When an antimony dopant on a phosphorus site in Cd2RbCsP2 (space group #164) (sublattice concentration 1/8) is calculated with MS1 (remark: doubtful: it includes the strain energy of another functional's geometry), the substitutional energy is -0.04 eV.
We ran hybrid DFT (HSE06) on ZnGdPO(11-20) surface (space group #166) (film thickness 7.8 Å) and found that its calculated bandgap energy is 2.07 eV.
When Mg substituting for In in LaPdIn4Ga2 (space group P4/mmm) (1 in 16) is calculated with DFT (r2SCAN), the substitutional energy is -0.35 eV.
When SnZrHf2S8 (space group #6) is calculated with TM, the m_e* is 0.44 m₀.
We ran DFT (r2SCAN) on Sn4ZnCo2(10-11) surface (space group #166) (film thickness 7.2 Å) and found that its average DOS within approximately ±0.2 eV of the Fermi level is 0.670 states/eV per atom.
We ran r2SCAN+D3(BJ)-ATM on Ag4CuIn (space group Cm) and found that its average DOS within approximately ±0.4 eV of the Fermi level is 0.271 states/eV per atom.
We ran HSE06+D3(BJ) on a phosphorus dopant on an oxygen site (site 2 of 4) in BiIO4 (space group #29) (sublattice concentration 1/16) (remark: doubtful: it includes the strain energy of another functional's geometry) and found that its substitutional energy is 4.85 eV.
We ran DFT (r2SCAN) on AlW2V3 (space group #123) and found that its unit-cell parameter a is 3.124 Å and its length of lattice vector c is 8.860 Å.
When a neutral nitrogen-site vacancy (site 2 of 4) in V2Ti3CN4 (space group #107) (50-atom cell, chemical potentials of the pure elements) is calculated with hybrid DFT (HSE06) (remark: doubtful: it includes the strain energy of another functional's geometry), the E_form is 1.84 eV.
We ran PBEsol+D3 on a 2D form of Sn2Ge2S3Se5 (space group #6) (2 monolayers) (remark: doubtful) and found that its ionization energy is 6.11 eV.
When ordered Ta2Ge0.5Si0.5 (space group #124) is calculated with DFT (r2SCAN), the unit-cell parameter a is 6.190 Å, the length of lattice vector c is 5.128 Å, the ρ is 13.94 g cm⁻³, the avg. NN distance r_NN is 2.592 Å and the separation of the closest pair of atoms is 2.564 Å.
When a neutral barium-site vacancy in BiBa4P (space group #123) (calculated in a cell of 24 atoms) is calculated with HISS, the average DOS within approximately ±0.4 eV of the Fermi level is 0.479 states/eV per atom.
We ran LAK on TiNa2O3(001) surface (space group #15) (film thickness 7.5 Å) and found that its ionization energy is 5.35 eV.
When the (010) surface of YWN3 (space group Ama2) (21.7 Å film) is calculated with DFT (r2SCAN), the ionization energy is 4.92 eV.
We ran optB88-vdW on ordered Sn0.5Ge0.5(10-10) surface (space group #194) (11.2 Å slab, dangling bonds saturated with H) and found that its conduction band minimum below the vacuum level is 3.93 eV.
When ReRb2Br6 (space group #225) is calculated with DFT (PBEsol) (remark: not the ground state), the E_form is -1.13 eV atom⁻¹.
When a neutral magnesium-site vacancy (5-fold site) in Mg3BN3 (space group #123) (56-atom cell, chemical potentials of the pure elements) is calculated with DFT-LDA (remark: doubtful: it includes the strain energy of another functional's geometry), the E_form is 3.47 eV.
We ran GAM on an oxygen dopant on a nitrogen site (next to 4 Ga) in Ga3InN2As2 (space group #160) (25% O doping) (remark: doubtful) and found that its net spin magnetic moment per cell is 0.232 μB and its maximum spin magnetic moment on a single atom is 0.070 μB.
We ran r2SCAN+D3(BJ) on a gallium dopant on a tin site (next to 6 S) in SnZrS2Te2 (space group #156) (sublattice concentration 1/8) and found that its unit-cell parameter a is 3.821 Å, its length of lattice vector c is 25.43 Å, its mean dopant-site bond length (CN = 6) is 2.554 Å and its change in cell volume per atom is -1.533 %.
When VGe2 (space group #69) is calculated with DFT (r2SCAN), the V/N is 14.5 Å³/atom.
We ran DFT (r2SCAN) on AgScSe2(001) surface (space group #19) (film thickness 6.5 Å) and found that its surface energy is 0.42 J/m².
We ran mTASK on Ag substituting for Mg in MgO (space group Fm-3m) (1 in 16) and found that its net spin magnetic moment per cell is 1 μB and its maximum spin magnetic moment on a single atom is 0.438 μB.
We ran HSE06+D3(BJ) on Hg substituting for Al in AuAlS2 (space group Ibam) (1 in 8) (remark: doubtful: it includes the strain energy of another functional's geometry) and found that its substitutional energy is 3.56 eV.
When Cd5S3SeTe(010) surface (space group #44) (film thickness 4.3 Å) is calculated with hybrid DFT (HSE06), the calculated bandgap energy is 2.32 eV.
We ran DFT (PBEsol) on neutral interstitial chlorine in BiCs2Cl5 (space group #107) (calculated in a cell of 32 atoms) and found that its net spin magnetic moment per cell is 1 μB and its maximum spin magnetic moment on a single atom is 0.148 μB.
We ran hybrid DFT (HSE06) on MnSc6As2 (space group #189) (remark: doubtful: it includes the strain energy of another functional's geometry) and found that its E_form is -0.57 eV atom⁻¹.
When ScTe(110) surface (space group #129) (film thickness 8.4 Å) is calculated with r2SCAN+SOC (remark: doubtful), the workfunction is 3.27 eV.
When a neutral magnesium-site vacancy in Sn3Rh2RuMg3 (space group #189) (calculated in a cell of 27 atoms) is calculated with r2SCAN+SOC, the average DOS within approximately ±0.4 eV of the Fermi level is 0.490 states/eV per atom.
We ran r2SCAN+SOC on Ag6Y2Ca(10-10) surface (space group #191) (film thickness 7.0 Å) (remark: doubtful: it includes the strain energy of another functional's geometry) and found that its surface energy is 1.07 J/m².
We ran r2SCAN+rVV10+SOC on an arsenic dopant on a germanium site in A15 Cr3Ge (sublattice concentration 1/8) and found that its substitutional energy is 0.02 eV.
We ran DFT-LDA on a bismuth dopant on a selenium site in PbB2Se4 (space group #97) (sublattice concentration 1/16) (remark: doubtful: the moment doesn't fit the electron count, so bands are partly filled on this k-mesh) and found that its calculated largest E_g near the Fermi energy is 0.853 eV and its calculated ε(lowest unoccupied) − ε(highest occupied) is 0.000 eV.
When VTi2Si3(010) surface (space group #38) (film thickness 9.3 Å) is calculated with DFT (PBEsol), the average DOS within approximately ±0.2 eV of the Fermi level is 0.794 states/eV per atom.